Simulation summary

Calculations on lithium bismuth oxide (LiBiO2) [Iba2] with r2SCAN+rVV10 yield a density of 7.11 g/cm³ and a cohesive energy of 4.10 eV/atom.